Computed values

At the transition-state theory on HSE06-D3(BJ)//r2SCAN+rVV10 level, the reaction O-SiH(NMe2)2* + H → O-Si(NMe2)2* + H2 (hydrogen abstraction by a radical; following O-H* + SiH(NMe2)3 → O-SiH(NMe2)2* + HNMe2; the grafted Si is bonded to one O of the surface) on hydroxylated α-cristobalite SiO2(101) with 4.9 single silanols per nm² (surface cell area 1.63 nm²) (remark: not checked against measurements) shows a decadic logarithm of the rate per available site in 1/s, from the gas phase over the barrier, at 1 Torr and 100 °C of 5.4, a decadic logarithm of the rate per available site in 1/s, from the gas phase over the barrier, at 1 Torr and 200 °C of 5.5 and a decadic logarithm of the rate per available site in 1/s, from the gas phase over the barrier, at 1 Torr and 300 °C of 5.6.

According to transition-state theory on rev-vdW-DF2//r2SCAN+rVV10, the etch step (*Si)2(*SiF)Si• + CH2F2(g) → (*Si)2(*SiF)SiF + CH2F(g) (the dangling bond taking F from CH2F2) on F/Si(100)-(2×1) with F-Si-Si-F dimers (1.18 nm² supercell) (remark: r2SCAN+rVV10 missed its lab check on barriers; semilocal DFT tends to lower or remove radicals' barriers) has a log base 10 of the number of barrier crossings per second per open site from the gas at 25 °C and 1 Torr of -2.9, a log base 10 of the number of barrier crossings per second per open site from the gas at 250 °C and 1 Torr of -0.4, a log base 10 of the number of barrier crossings per second per open site from the gas at 600 °C and 1 Torr of 1.1, a base-10 logarithm of the first-order rate constant in s⁻¹ for reaction of the adsorbed reactant at 25 °C of 2.1, a base-10 logarithm of the first-order rate constant in s⁻¹ for reaction of the adsorbed reactant at 250 °C of 6.8 and a base-10 logarithm of the first-order rate constant in s⁻¹ for reaction of the adsorbed reactant at 600 °C of 9.4.

At the transition-state theory on r2SCAN+rVV10 level, the reaction GeH4(g) → GeH3* + H* (dissociative adsorption) at two bonded surface atoms (bare Ge and bare Ge) on otherwise H-passivated Ge(110) surface (surface cell area 1.36 nm²) (remark: this method missed its lab check on barriers) shows a decadic logarithm of the rate per available site in 1/s, from the gas phase over the barrier, at 1 Torr and 300 °C of -1.5, a decadic logarithm of the rate per available site in 1/s, from the gas phase over the barrier, at 1 Torr and 400 °C of -0.8, a decadic logarithm of the rate per available site in 1/s, from the gas phase over the barrier, at 1 Torr and 500 °C of -0.3, a log₁₀ of the first-order rate constant for reaction from the adsorbed state, in s⁻¹, at 300 °C of 5.4, a log₁₀ of the first-order rate constant for reaction from the adsorbed state, in s⁻¹, at 400 °C of 6.3 and a log₁₀ of the first-order rate constant for reaction from the adsorbed state, in s⁻¹, at 500 °C of 7.1.

At the transition-state theory on HSE06-D3(BJ)//r2SCAN+rVV10 level, the etch step (*Ge)(*Si)SiCl2 + HCl(g) → (*Si)SiCl3 + *GeH (HCl breaking the Si-Ge back bond; once the site has reacted with 1 HCl) on Si0.5Ge0.5(100)-(2×1) surface, each dimer atom capped by one Cl (surface unit cell of 1.22 nm²) (remark: r2SCAN+rVV10 missed its lab check on barriers; includes the strain of a crowded layer; one random arrangement of the alloy) shows a log10 of the rate in s⁻¹ at which a free site reacts over the barrier with the gas at 1 Torr, 25 °C of -23.9, a log10 of the rate in s⁻¹ at which a free site reacts over the barrier with the gas at 1 Torr, 250 °C of -12.6, a log10 of the rate in s⁻¹ at which a free site reacts over the barrier with the gas at 1 Torr, 600 °C of -6.5, a log10 of the first-order rate constant in s⁻¹ for reaction of the adsorbed reactant at 25 °C of -17.9 and a log10 of the first-order rate constant in s⁻¹ for reaction of the adsorbed reactant at 250 °C of -5.6.